In-Zn-O in the amorphous phase (In:Zn at. ratio 5:1), In atom (bonded to 6 O at 2.12 to 2.43 Å), pristine, quenched model 4; LAK on r²SCAN geometries (remark: such values missed their lab check, which had only other elements; a learned potential made the glass); nuclear quadrupole interaction constant C_Q(¹¹⁵In) -238 MHz
In-Zn-O in the amorphous phase (In:Zn at. ratio 1:2), In atom (with a share of the trapped electrons; neighbours O at 2.11, 2.16, 2.24 and 2.26 Å; nearest metal In at 2.98 Å; 3.97 Å from the defect) at interstitial H (charge -1; as a hydroxyl; nearest metals Zn at 2.7 Å, In at 2.7 Å, Zn at 2.8 Å, Zn at 3.1 Å and Zn at 3.1 Å); r2SCAN (remark: such values missed their lab check, which had only other elements; a learned potential made the glass; it may ionize in a larger cell; metals trap two of the electrons, and in HSE06 such forms are almost never as stable as charge +1; includes a lasting rearrangement of the glass); nuclear quadrupole interaction constant C_Q(¹¹⁵In) 277 MHz; electric field gradient asymmetry parameter 0.46
In-Ga-O in the amorphous phase (In:Ga at. ratio 3:1), In atom (bonded to 5 O at 2.04 to 2.26 Å), pristine, quenched model 8; r²SCAN with semicore states (remark: such values missed their lab check, which had only other elements; a learned potential made the glass); nuclear quadrupole interaction constant C_Q(¹¹⁵In) 214 MHz
In-Zn-O in the amorphous phase (In:Zn at. ratio 2:1), In atom (bonded to 6 O; 3.34 Å from the defect) at an O vacancy (charge +2; the missing O was bonded to 1 In and 3 Zn; nearest metals Zn at 1.9 Å, Zn at 2.3 Å, Zn at 2.4 Å, In at 2.5 Å and In at 3.3 Å); LAK on r²SCAN geometries (remark: such values missed their lab check, which had only other elements; a learned potential made the glass); nuclear quadrupole interaction constant C_Q(¹¹⁵In) 130 MHz
amorphous In-Ga oxide (In:Ga = 1:5), In atom (with a share of the trapped electrons; neighbours O at 2.15, 2.17 and 2.23 Å; nearest metal In at 2.86 Å; 3.82 Å from the defect) at interstitial H (charge -1; as a hydroxyl; nearest metals Ga at 2.5 Å, Ga at 2.6 Å, Ga at 2.8 Å, Ga at 3.0 Å and Ga at 3.2 Å); LAK on r²SCAN geometries (remark: such values missed their lab check, which had only other elements; a learned potential made the glass; metals trap two of the electrons, and in HSE06 such forms are almost never as stable as charge +1; includes a lasting rearrangement of the glass); nuclear quadrupole interaction constant C_Q(¹¹⁵In) -304 MHz; electric field gradient asymmetry parameter 0.79
amorphous phase of In-Ga-Zn-O with 1:1:2 cation stoichiometry, In atom (bonded to 6 O; 3.05 Å from the defect) at interstitial H (charge -1; as a hydroxyl; nearest metals Zn at 2.2 Å, In at 2.4 Å, Zn at 2.4 Å, Zn at 2.7 Å and Zn at 3.0 Å); HSE06 on r²SCAN geometries (remark: such values missed their lab check, which had only other elements; a learned potential made the glass; it may ionize in a larger cell; metals trap two of the electrons, and in HSE06 such forms are almost never as stable as charge +1); nuclear quadrupole interaction constant C_Q(¹¹⁵In) 152 MHz
In-Ga-O in the amorphous phase (In:Ga at. ratio 2:1), In atom (bonded to 5 O at 2.05 to 2.31 Å), pristine, quenched model 3; LAK on r²SCAN geometries (remark: such values missed their lab check, which had only other elements; a learned potential made the glass); nuclear quadrupole interaction constant C_Q(¹¹⁵In) 121 MHz
amorphous phase of In-Ga-Zn-O with 3:2:1 cation stoichiometry, In atom (bonded to 5 O; 3.61 Å from the defect) at an O vacancy holding two H (charge +2; as one H on metal and a hydroxyl; the missing O was bonded to 1 In, 1 Ga and 1 Zn; nearest metals Zn at 1.9 Å, Ga at 1.9 Å, In at 2.3 Å, Ga at 3.3 Å and In at 3.7 Å); HSE06 on r²SCAN geometries (remark: such values missed their lab check, which had only other elements; a learned potential made the glass); nuclear quadrupole interaction constant C_Q(¹¹⁵In) 186 MHz
amorphous phase of In-Ga-Zn-O with 10:1:1 cation stoichiometry, In atom (bonded to 5 O; 3.96 Å from the defect) at an O vacancy holding one H (charge +1; as H on metal; the missing O was bonded to 3 In and 1 Ga; nearest metals Ga at 1.9 Å, In at 2.3 Å, In at 2.5 Å, In at 2.8 Å and In at 3.5 Å); r2SCAN (remark: such values missed their lab check, which had only other elements; a learned potential made the glass); nuclear quadrupole interaction constant C_Q(¹¹⁵In) 230 MHz; electric field gradient asymmetry parameter 0.32
amorphous phase of In-Ga-Zn-O with 2:1:3 cation stoichiometry, In atom (bonded to 5 O at 2.06 to 2.30 Å), pristine, quenched model 4; LAK on r²SCAN geometries (remark: such values missed their lab check, which had only other elements; a learned potential made the glass); nuclear quadrupole interaction constant C_Q(¹¹⁵In) -257 MHz
In-Ga-O in the amorphous phase (In:Ga at. ratio 1:1), In atom (bonded to 6 O at 2.03 to 2.23 Å), pristine, quenched model 7; LAK on r²SCAN geometries (remark: such values missed their lab check, which had only other elements; a learned potential made the glass; the sign means little, as η is near 1); nuclear quadrupole interaction constant C_Q(¹¹⁵In) 113 MHz
amorphous phase of In-Ga-Zn-O with 2:1:2 cation stoichiometry, In atom (bonded to 5 O; 3.33 Å from the defect) at an O vacancy (charge +2; the missing O was bonded to 2 In, 1 Ga and 1 Zn; nearest metals Zn at 2.0 Å, Ga at 2.5 Å, In at 2.6 Å, In at 2.7 Å and Ga at 2.8 Å); HSE06 on r²SCAN geometries (remark: such values missed their lab check, which had only other elements; a learned potential made the glass); nuclear quadrupole interaction constant C_Q(¹¹⁵In) 139 MHz
In-Zn-O in the amorphous phase (In:Zn at. ratio 1:1), In atom (bonded to 6 O; 3.04 Å from the defect) at interstitial H (charge -1; as a hydroxyl; nearest metals Zn at 2.5 Å, Zn at 2.7 Å, In at 2.8 Å, In at 2.8 Å and In at 3.0 Å); r2SCAN (remark: such values missed their lab check, which had only other elements; a learned potential made the glass; it may ionize in a larger cell; metals trap two of the electrons, and in HSE06 such forms are almost never as stable as charge +1); nuclear quadrupole interaction constant C_Q(¹¹⁵In) -190 MHz; electric field gradient asymmetry parameter 0.59
In-Zn-O in the amorphous phase (In:Zn at. ratio 1:5), In atom (with a share of the trapped electrons; neighbours O at 2.09, 2.15, 2.22 and 2.27 Å; nearest metal Zn at 2.61 Å; 2.78 Å from the defect) at interstitial H (charge -1; as a hydroxyl; nearest metals Zn at 2.3 Å, Zn at 2.5 Å, Zn at 2.5 Å, Zn at 2.5 Å and In at 2.8 Å); LAK on r²SCAN geometries (remark: such values missed their lab check, which had only other elements; a learned potential made the glass; it may ionize in a larger cell; metals trap two of the electrons, and in HSE06 such forms are almost never as stable as charge +1; includes a lasting rearrangement of the glass; the sign means little, as η is near 1); nuclear quadrupole interaction constant C_Q(¹¹⁵In) -154 MHz; electric field gradient asymmetry parameter 0.75
amorphous phase of In-Ga-Zn-O with 5:1:6 cation stoichiometry, In atom (bonded to 6 O at 2.09 to 2.40 Å), pristine, quenched model 7; r²SCAN with semicore states (remark: such values missed their lab check, which had only other elements; a learned potential made the glass); nuclear quadrupole interaction constant C_Q(¹¹⁵In) -133 MHz
amorphous phase of In-Ga-Zn-O with 1:4:1 cation stoichiometry, In atom (bonded to 5 O; 3.10 Å from the defect) at interstitial H (charge -1; as H on metal; nearest metals Ga at 1.7 Å, Ga at 1.8 Å, Ga at 2.6 Å, Zn at 2.7 Å and In at 3.1 Å); HSE06 on r²SCAN geometries (remark: such values missed their lab check, which had only other elements; a learned potential made the glass; usually not the lowest form at this charge); nuclear quadrupole interaction constant C_Q(¹¹⁵In) 324 MHz
amorphous phase of In-Ga-Zn-O with 2:3:1 cation stoichiometry, In atom (bonded to 6 O at 2.09 to 2.49 Å), pristine, quenched model 7; r²SCAN with semicore states (remark: such values missed their lab check, which had only other elements; a learned potential made the glass); nuclear quadrupole interaction constant C_Q(¹¹⁵In) 264 MHz
amorphous InGaZnO4, In atom (bonded to 6 O and 1 H; to 6 O without the defect; 2.25 Å from the defect) at an O vacancy with one H 2.3 Å away (charge +1; as H on metal; the missing O was bonded to 1 In, 1 Ga and 2 Zn; the metals nearest to the vacant site are Ga at 2.0 Å, Zn at 2.2 Å, Zn at 2.4 Å, In at 3.0 Å and Ga at 3.1 Å); r2SCAN (remark: such values missed their lab check, which had only other elements; a learned potential made the glass); nuclear quadrupole interaction constant C_Q(¹¹⁵In) 148 MHz; electric field gradient asymmetry parameter 0.42
amorphous phase of In-Ga-Zn-O with 3:1:1 cation stoichiometry, In atom (bonded to 6 O at 2.04 to 2.53 Å), pristine, quenched model 7; r²SCAN with semicore states (remark: such values missed their lab check, which had only other elements; a learned potential made the glass); nuclear quadrupole interaction constant C_Q(¹¹⁵In) -347 MHz
amorphous phase of In-Ga-Zn-O with 1:2:1 cation stoichiometry, In atom (with a share of the trapped electrons; neighbours O at 2.04, 2.17 and 2.20 Å; nearest metal Ga at 2.85 Å; 1.79 Å from the defect) at an O vacancy (charge 0; the missing O was bonded to 1 In, 1 Ga and 1 Zn; nearest metals Ga at 1.7 Å, In at 1.8 Å, Zn at 1.9 Å, Ga at 3.7 Å and In at 4.0 Å); HSE06 on r²SCAN geometries (remark: such values missed their lab check, which had only other elements; a learned potential made the glass; the sign means little, as η is near 1); nuclear quadrupole interaction constant C_Q(¹¹⁵In) -357 MHz; electric field gradient asymmetry parameter 0.87
amorphous phase of In-Ga-Zn-O with 4:1:1 cation stoichiometry, In atom (neighbours O at 2.06, 2.18, 2.20, 2.20 and 2.55 Å; H at 1.87 Å; nearest metal In at 3.14 Å; 1.87 Å from the defect) at an O vacancy holding two H (charge 0; as two H on metals; the missing O was bonded to 4 In; nearest metals In at 2.1 Å, In at 2.2 Å, In at 2.3 Å, In at 2.4 Å and Ga at 3.2 Å); r2SCAN (remark: such values missed their lab check, which had only other elements; a learned potential made the glass); nuclear quadrupole interaction constant C_Q(¹¹⁵In) 237 MHz; electric field gradient asymmetry parameter 0.41
In-Ga-O in the amorphous phase (In:Ga at. ratio 1:2), In atom (with a share of the trapped electrons; neighbours O at 2.12, 2.19 and 2.28 Å; H at 2.18 Å; nearest metal In at 2.87 Å; 2.06 Å from the defect) at an O vacancy holding one H (charge -1; as H on metal; the missing O was bonded to 1 In and 2 Ga; nearest metals Ga at 1.8 Å, In at 2.1 Å, Ga at 2.4 Å, In at 3.0 Å and Ga at 3.6 Å); LAK on r²SCAN geometries (remark: such values missed their lab check, which had only other elements; a learned potential made the glass; it may ionize in a larger cell; metals trap two of the electrons, and in HSE06 such forms are almost never as stable as charge +1); nuclear quadrupole interaction constant C_Q(¹¹⁵In) -340 MHz; electric field gradient asymmetry parameter 0.33
In2O3 (amorphous), In atom (bonded to 6 O at 2.05 to 2.39 Å), pristine, quenched model 6; r²SCAN with semicore states (remark: such values missed their lab check, which had only other elements; a learned potential made the glass); nuclear quadrupole interaction constant C_Q(¹¹⁵In) -281 MHz
amorphous In-Ga-Zn oxide (In:Ga:Zn = 5:1:3), In atom (with a share of the trapped electrons; neighbours O at 2.14, 2.21, 2.25, 2.35 and 2.48 Å; nearest metal In at 2.84 Å; 2.5 Å from the defect) at interstitial H (charge -1; as a hydroxyl; nearest metals In at 2.5 Å, In at 2.5 Å, Zn at 2.5 Å, In at 2.6 Å and In at 2.7 Å); HSE06 on r²SCAN geometries (remark: such values missed their lab check, which had only other elements; a learned potential made the glass; it may ionize in a larger cell; metals trap two of the electrons, and in HSE06 such forms are almost never as stable as charge +1; includes a lasting rearrangement of the glass); nuclear quadrupole interaction constant C_Q(¹¹⁵In) -156 MHz; electric field gradient asymmetry parameter 0.70